{"compound": "wurtzite AlN", "system": "Ca_Al, charge 0, spin 1/2, about Cs symmetry, nucleus: Ca with 5 N at 2.18 to 2.91 Å, part of the defect, 2.22 Å from the atom with the most spin", "method": "HSE06 hybrid DFT", "remark": "the isotropic part lacks core polarization", "a_iso for calcium-43 [MHz]": -12.6, "anisotropic ⁴³Ca hyperfine constant b (A∥ = a + 2b) [MHz]": -8.32}
{"compound": "alpha-Al2O3", "space_group": "No. 167", "system": "Ca_Al-N_O, charge +1, spin 1/2, about C1 symmetry, nucleus: Ca with 5 O at 2.09 to 2.50 Å and 1 N at 2.40 Å, part of the defect, 2.4 Å from the atom with the most spin", "method": "r²SCAN on HSE06 geometries", "remark": "this charge is never the stable one; the isotropic part lacks core polarization", "a_iso for calcium-43 [MHz]": 1.47, "anisotropic ⁴³Ca hyperfine constant b (A∥ = a + 2b) [MHz]": -0.20}